the gas-phase dissociative ionization e⁻ + GaCl3(PH3) → GaCl2(PH3)⁺ + Cl + 2 e⁻ was studied in ωB97M-V//ωB97X-D3(BJ) (remark: not checked against measurements), where its thermochemical threshold at 0 K equals 11.06 eV.